DFT results

According to HSE03, RbMg4ScAs4 (P2/m) (+2% biaxial strain in the (001) plane) has a computed band gap of 1.0 eV.